Calculated properties

According to r2SCAN+U, triclinic V2NiO6 has a shear modulus of 61 GPa and a Young's modulus of 154 GPa.